We ran r²SCAN on TiN (No. 225) (constant hydrostatic P = 4 GPa, tension ∥ [111], other σij relaxed, σ and ε referenced to the state under P alone) (remark: past the first instability in r2SCAN) and found that its true tensile stress (at 32.5% tensile strain) is 108.9 GPa, its true tensile stress (at 35% tensile strain) is 112.4 GPa, its true tensile stress (at 37.5% tensile strain) is 115.2 GPa, its true tensile stress (at 40% tensile strain) is 117.1 GPa, its true tensile stress (at 42.5% tensile strain) is 117.9 GPa and its true tensile stress (at 45% tensile strain) is 117.1 GPa.

We ran r²SCAN on an O atom (bonded to 1 In and 2 Zn; 2.76 Å from the defect) at an O vacancy holding one H (charge +1; as H on metal; the missing O was bonded to 1 Ga and 3 Zn; nearest metals Ga at 1.7 Å, Zn at 2.0 Å, Zn at 2.3 Å, Zn at 2.6 Å and Ga at 3.8 Å) in underdense amorphous InGaZnO₄ of density 4.75 g/cm³ (remark: not checked against measurements; a learned potential made the glass; without the cell's charged background, about 0.2 eV higher per unit of positive charge; with the core hole its sign may differ) and found that its initial-state O 1s binding-energy shift (relative to its element's mean in the defect-free film) is 0.36 eV and its initial-state O 1s binding-energy shift (relative to the same atom without the defect) is 0.35 eV.

We ran r2SCAN on PBEsol geometries on randomly placed Al atoms on Ru sites in Ru2Al3 (I4/mmm) (12.0 per 100 lattice sites, or 30% of the Ru sites) and found that its density of states at the Fermi level is 0.23 states/(eV atom).

When the elementary step cyclo[C(CH₃)(SiH₂)CHCHCHCH]* → cyclo[C(CH₃)(SiH)CHCHCHCH]* + H* over Si-terminated PtSi(011) (lattice parameters b < a < c) is calculated with rev-vdW-DF2 (remark: the saddle has no imaginary mode on a rigid slab), the Si-H distance in the transition state (breaking bond) is 1.96 Å, the net Bader charge on the adsorbate in the transition state is -1.07 e and the zero-point correction to the forward barrier is -0.06 eV.

We ran a collision-limit estimate on r2SCAN-D4//PBE0-D3(BJ) on the gas-phase reaction SiEtCl3 → SiEtCl2 + Cl (remark: not checked against measurements) and found that its log10 of an upper bound on the high-pressure rate constant in s⁻¹ (200 °C) is -33.0, its log10 of an upper bound on the high-pressure rate constant in s⁻¹ (300 °C) is -24.3 and its log10 of an upper bound on the high-pressure rate constant in s⁻¹ (400 °C) is -18.1.

When a C atom (bonded to 3 H and C; C-C 1.52 Å; one of 8 alike) of gaseous bis(N,N'-diisopropylacetamidinato)magnesium (Mg(iPr-amd)2) (isolated molecule) is calculated with HSE06 ΔSCF on r2SCAN+rVV10 geometries (remark: its lab check passed, but lacked some of these elements), the core-level C 1s binding energy (from the vacuum level, calibrated to one measured line) is 289.98 eV and the core-level C 1s binding-energy shift (relative to C bonded to 4 H in gaseous CH4) is -0.86 eV.

When the gas-phase reaction CCl → C + Cl is calculated with a collision-limit estimate on CCSD(T)//PBE0-D3(BJ) (remark: not checked against measurements), the log10 of an upper bound on the high-pressure rate constant in s⁻¹ (200 °C) is -27.9, the log10 of an upper bound on the high-pressure rate constant in s⁻¹ (300 °C) is -20.4 and the log10 of an upper bound on the high-pressure rate constant in s⁻¹ (400 °C) is -15.1.

We ran PBE0-D3(BJ)//ωB97X-D3(BJ) on gaseous SeO2F (name: fluorodioxoselenium) (remark: not checked against measurements) and found that its vertical ionization energy is 11.92 eV, its adiabatic ionization energy (the cation is rearranged) is 10.84 eV, its vertical electron affinity is 3.82 eV and its anion vertical detachment energy is 4.46 eV.